Computed values

[DFT (LDA)] tetragonal intermetallic ScTiAg₄ (P4/mmm), in the unit cell of ScTiCu₄: net magnetic moment μ = 0.05 μ_B/atom
[DFT-r2SCAN] cubic intermetallic Zn₂Gd (Fd-3m), ε_[110] = +2%, uniaxial: net magnetic moment μ = 0.00 μ_B/atom
[DFT-PBEsol] hexagonal intermetallic Ni₈CuAu₃ (P-6m2), P = 6 GPa (remark: doubtful): net magnetic moment μ = 0.24 μ_B/atom
[DFT-HSE06] hexagonal nickel germanide Ni₇Ge (P-6m2), +2.4% (0001) biaxial strain (remark: doubtful: the cell isn't fully relaxed): net magnetic moment μ = 0.70 μ_B/atom
[DFT-PBEsol] tetragonal Pb₂FeTaO₆ (lead iron tantalate) (P4/mmm), -3.6% (110) biaxial strain (remark: not the ground state): net magnetic moment μ = 0.26 μ_B/atom
[MS2] Cs2NaVI6 (P-3m1): net magnetic moment μ = 0.20 μ_B/atom
[r2SCAN+rVV10] orthorhombic iron gold silicide Fe₂Au₅Si (Pbam) (remark: not the ground state): net magnetic moment μ = 0.80 μ_B/atom
[DFT (LDA)] MnFe5Al6 (P4/mmm), +1.12% shear strain between [110] and [001]: net magnetic moment μ = 0.40 μ_B/atom
[DFT (LDA)] tetragonal USbS (P4/nmm): net magnetic moment μ = 0.82 μ_B/atom
[DFT-PBEsol] monoclinic lutetium vanadium oxide LuV₂O₆ (C2/m): net magnetic moment μ = 0.11 μ_B/atom
[DFT-PBEsol] monoclinic intermetallic Co₂Mn₃ (C2/m) (remark: not the ground state; doubtful): net magnetic moment μ = 0.05 μ_B/atom
[HSE12] monoclinic titanium zirconium molybdenum sulfide Ti₂ZrMoS₈ (P2/m), ε_[100] = -0.75%, uniaxial: net magnetic moment μ = 0.17 μ_B/atom